hexagonal AuYGe (P6₃mc, #186) by r2SCAN+rVV10 (remark: doubtful: it includes the strain energy of another functional's geometry) => heat of formation -0.95 eV atom⁻¹
In3Ga3P5As (Cm), 1 + 1 superlattice by PBEsol => mean atomic volume 23.1 Å³/atom
monoclinic ZnCd₃S₂Se₂ (Pm, #6) by PBE => average distance between Se and its 4 nearest neighbours 2.624 angstrom
CuNiMnIn (P4/nmm), 1 + 1 superlattice by revPBE => N(E) within ~0.4 eV of EF 0.550 states/eV per atom, spin polarization near EF -28.73 %, largest local spin magnetic moment μ_spin 3.437 μB
BiAsSe₂Te, isolated sheet, bilayer, parallel stacking, Te over Se by PBE+D3(BJ) (remark: doubtful) => EA 5.18 eV
tetragonal VHfO₄ (P4̄2₁m, #113), 2:2 superlattice by PBEsol => total magnetic moment per atom 0.17 μ_B/atom
CdBr₂, isolated sheet by r2SCAN+D3(BJ) => lattice constant a 3.986 angstrom, mean nearest-neighbor separation 2.787 angstrom, distance between the outermost atomic planes 3.143 angstrom
monoclinic SnHfO₄ (P2₁/c, #14) by PBE0@PBE => calculated energy band gap 4.85 eV
TaSTe, isolated sheet, 2L, θ = 180°, S atop Te by PBE+D3(BJ) => lattice constant a 3.486 angstrom, mean nearest-neighbor separation 2.577 angstrom, distance between the outermost atomic planes 10.26 angstrom, interlayer separation d (center to center) 6.886 angstrom
La2AlGaO6 (P4/mmm), 2 + 2 superlattice by PBEsol => heat of formation -3.07 eV atom⁻¹
VS₂, isolated sheet, 2L, θ = 180°, S atop V by PBEsol => total magnetic moment per atom 0.21 μ_B/atom
monoclinic MgGeO₃ (Cm, #8) by LDA (remark: doubtful: it includes the strain energy of another functional's geometry) => heat of formation -2.15 eV atom⁻¹; vs experiment: MgGeO3 (phase not stated): formation enthalpy = -1208.3 kJ/mol, or -2.5046 eV/atom (298 K)
monoclinic PtNiFe₂B₄ (Pm, #6), 2:2 superlattice by PET-OMat-S (machine-learned potential) => mean atomic volume 8.7 Å³/atom
monoclinic Hf₂CN (C2/m, #12) by PBE => calculated energy band gap 0.00 eV
Zn2PBr, sheet by LDA => calculated minimum direct band gap 0.261 eV
Mg4SiGe (P4/mmm), 1 + 1 superlattice by r2SCAN => mean atomic volume 21.2 Å³/atom
orthorhombic Nb₂VTaN₄ (Pmm2, #25), 1:1 superlattice by LDA => N(E) within ~0.4 eV of EF 0.144 states/eV per atom
Sb₂Te₃, isolated sheet, bilayer, parallel stacking, Te over Te by PBE+D3(BJ) => EA 4.14 eV
Ni2MnFe (P-6m2), 1 + 1 superlattice by SevenNet-l3i5 (machine-learned potential) => heat of formation -0.01 eV atom⁻¹
orthorhombic AlGa₃Sb₂As₂ (Pmm2, #25), 2:2 superlattice by PBEsol => mean atomic volume 25.6 Å³/atom
LiCuF2 (P63/mmc) by PBE (remark: doubtful) => hole conductivity effective mass (directional harmonic mean) 7.139 m0
HgPbTe₂, isolated sheet, bilayer, parallel stacking, Te over Te by HSE06 (remark: doubtful: the k-mesh, or the interpolation on it, may be too coarse) => ionization potential (IP) 5.26 eV
MoSTe, sheet, two layers, turned 180°, S over Te by optB88-vdW => bilayer binding energy 0.299 J/m2
hexagonal MoZrN₂ (P6̄m2, #187) by PBE => mean atomic volume 12.9 Å³/atom